DFT results

Nb2C (space group P-3m1, trigonal), (11-20) facet, 6.2-Å-thick slab | PET-OMat-S (machine-learned potential) | γ_surf 2.9 J m⁻²
B20 MnSi, (001) facet, 6.7-Å-thick slab | WC (remark: doubtful: it includes the strain energy of another functional's geometry) | γ_surf 2.5 J m⁻²
orthorhombic PdSi, (010) facet, 3.5-Å-thick slab | DFT (LDA) | γ_surf 1.8 J m⁻²
Heusler MnNi2Sb, (110) facet, 6.3-Å-thick slab | DFT (r2SCAN) (remark: doubtful: it includes the strain energy of another functional's geometry) | γ_surf 1.0 J m⁻²
delafossite AgInO2 (space group R-3m, rhombohedral), (11-20) facet, 4.9-Å-thick slab | MACE-MPA-0 (machine-learned potential) | γ_surf 0.8 J m⁻²
ZrTiO4 (space group I-4m2, tetragonal), (100) facet, 3.9-Å-thick slab | SevenNet-l3i5 (machine-learned potential) | γ_surf 0.5 J m⁻²
CaGeSi (space group R3m), (11-20) surface, 9.8 Å film | DFT (PBE) | γ_surf 0.9 J m⁻²
B3 ZnO, (110) facet, 6.5-Å-thick slab | Tersoff (force field) | γ_surf 0.6 J m⁻²
NiAs-type CrTe, (11-20) facet, 10.1-Å-thick slab | DFT (LDA) (remark: doubtful: it includes the strain energy of another functional's geometry) | γ_surf 0.8 J m⁻²
AlSb (space group F-43m), (110) surface, 6.6 Å film | CHGNet 0.3.0+D3(BJ) (machine-learned potential) | γ_surf 0.5 J m⁻²
rock-salt ZrN (space group Fm-3m), (001) surface, 4.6 Å film | WC (remark: doubtful: it includes the strain energy of another functional's geometry) | γ_surf 1.6 J m⁻²
NbMo2 (space group Fmmm, orthorhombic), (100) facet, 6.4-Å-thick slab | DFT (PBEsol) (remark: doubtful: it includes the strain energy of another functional's geometry) | γ_surf 3.5 J m⁻²
CaMnFeAs2 (space group I-4m2, tetragonal), (100) facet, 5.7-Å-thick slab | DFT (LDA) (remark: doubtful: it includes the strain energy of another functional's geometry) | γ_surf 1.6 J m⁻²
MgZnO2 (space group Pmc21, orthorhombic), (010) facet, 11.2-Å-thick slab | DFT (PBEsol) | γ_surf 1.3 J m⁻²
Zr2CN (space group P4/nmm), (100) surface, 4.9 Å film | SevenNet-0 (machine-learned potential) | γ_surf 2.7 J m⁻²
Cd2PI (space group P3m1, trigonal), (11-20) facet, 8.7-Å-thick slab | PBEsol+D3 (remark: doubtful: it includes the strain energy of another functional's geometry) | γ_surf 0.4 J m⁻²
beta-WSi2, (0001) facet, 4.4-Å-thick slab | DFT (PBEsol) | γ_surf 2.3 J m⁻²
fcc Ni, (110) facet, 9.9-Å-thick slab | DFT (LDA) (remark: doubtful: it includes the strain energy of another functional's geometry) | γ_surf 2.9 J m⁻² [measured: Ni (Fm-3m): mean surface energy 1.86 J/m²]
antiferrodistortive SrTiO3, (100) facet, 5.6-Å-thick slab | DFT (PBE) | γ_surf 0.8 J m⁻²
W3Mo (space group P21/m, monoclinic), (010) facet, 6.7-Å-thick slab | PET-OMAD-S (machine-learned potential) | γ_surf 3.4 J m⁻²
NbReSi4 (space group C2/m, monoclinic), (100) facet, 11.9-Å-thick slab | DFT (PBEsol) (remark: doubtful: it includes the strain energy of another functional's geometry) | γ_surf 2.4 J m⁻²
CoWP (space group Pnma, orthorhombic), (001) facet, 13.5-Å-thick slab | DFT (PBEsol) (remark: doubtful: it includes the strain energy of another functional's geometry) | γ_surf 2.9 J m⁻²
L10 MnGa, (110) facet, 7.6-Å-thick slab | PET-OMat-S (machine-learned potential) | γ_surf 1.3 J m⁻²
Cu2Ni3Sn2 (space group C2/m, monoclinic), (001) facet, 9.7-Å-thick slab | MACE-MPA-0 (machine-learned potential) | γ_surf 1.0 J m⁻²
PdAg3 (space group I4/mmm), (100) surface, 6.2 Å film | revPBE (remark: doubtful: it includes the strain energy of another functional's geometry) | γ_surf 0.8 J m⁻²
In3Ga2As5 (space group I-4m2), (100) surface, 6.4 Å film | DFT (LDA) (remark: doubtful: it includes the strain energy of another functional's geometry) | γ_surf 0.7 J m⁻²
Y2ScInN4 (space group I4/mmm, tetragonal), (100) facet, 9.5-Å-thick slab | DFT (PBE) | γ_surf 0.9 J m⁻²
rock-salt CsF (space group Fm-3m, cubic), (110) facet, 8.5-Å-thick slab | DFT (PBE) (remark: doubtful: it includes the strain energy of another functional's geometry) | γ_surf 0.2 J m⁻²
In3Al2P4Sb (space group Cm), (010) surface, 8.2 Å film | PET-OMat-S+D3(BJ) (machine-learned potential) | γ_surf 0.8 J m⁻²
In2AlP2As (space group P3m1, trigonal), (11-20) facet, 4.2-Å-thick slab | DFT (LDA) (remark: doubtful: it includes the strain energy of another functional's geometry) | γ_surf 0.7 J m⁻²
AuCu3-type YSn3 (space group Pm-3m, cubic), (111) facet, 8.0-Å-thick slab | DFT (r2SCAN) | γ_surf 0.4 J m⁻²
rock-salt NaBr (space group Fm-3m), (110) surface, 8.4 Å film | DFT (PBE) (remark: doubtful: it includes the strain energy of another functional's geometry) | γ_surf 0.2 J m⁻² [measured: NaBr (Fm-3m): surface energy 0.178 J/m² ((001) face, extrapolated to 0 K, cleavage or contact angle)]